Calculated properties

With LDA, we obtain for layered hexagonal ZnO alloyed with Li and Y (4.17% and 4.17% of the cation sublattice, respectively), flat layers imposed (σ = 0, single SQS configuration, Zn44Li2Y2O48) (remark: the same calculation in HSE06 missed its lab check) a theoretical E_gap (counting any defect levels) of 1.07 eV.
Calculations on ZrO2 in the tetragonal P42/nmc structure with Ga replacing 12.5% of the cations, charge-balanced by vacancies on 3.12% of the O sites (Zr28Ga4O62 SQS supercell, one configuration, matched to the polar phase's (111) plane at 0% biaxial strain, own lowest-energy orientation) with HSE06 on r²SCAN+rVV10 geometries (remark: not checked against measurements; the tetragonal cell is distorted, and is tetragonal only on average) yield a theoretical E_gap (counting any defect levels) of 5.39 eV.
With r²SCAN+rVV10, we obtain for antipolar orthorhombic (Pbca) ZrO2 with Y on 12.5% of the cation sites and compensating vacancies on 3.12% of the O sites (clamped to the polar phase's (001) plane at +2% biaxial strain, in its own lowest orientation, one quasi-random Zr28Y4O62 cell) (remark: not checked against measurements) a theoretical E_gap (counting any defect levels) of 4.15 eV.
Calculations on tetragonal (P42/nmc) ZrO2 with Mg on 6.25% of the cation sites and Mo on 6.25% of the cation sites (stress-free, one quasi-random Zr28Mg2Mo2O64 cell) with PBEsol (remark: not checked against measurements) yield a theoretical E_gap (counting any defect levels) of 2.26 eV.
With HSE06 on r²SCAN+rVV10 geometries, we obtain for wurtzite GaN doped with 8.33% In on the cation sites ((0001) thin film, in-plane biaxial strain -1%, one Ga44In4N48 quasirandom supercell, homogeneous ferroelectric switching along the path through the planar h-BN-like configuration) a theoretical E_gap (at the transition state) of 3.19 eV.
With PBEsol, we obtain for zb-ZnO:Ca with Ca on 41.7% of cation sites (σ = 0, single SQS configuration, Zn28Ca20O48) (remark: the same calculation in HSE06 missed its lab check) a theoretical E_gap (counting any defect levels) of 1.81 eV.
With DD-PBE0 on r²SCAN+rVV10 geometries, we obtain for the 8-formula-unit CaTiO3 perovskite supercell with 2 Nd substituted for Ca and 2 Al for Ti (one special quasirandom structure, stress-free, symmetry Pm) (remark: not checked against measurements; 4f levels left out) a theoretical E_gap of 3.82 eV.
With HSE06 on r²SCAN+rVV10 geometries, we obtain for the 8-formula-unit BaTiO3 perovskite supercell with 4 Sr substituted for Ba and 4 Zr for Ti (single stress-free SQS cell, P1) (remark: not checked against measurements) a theoretical E_gap of 4.18 eV.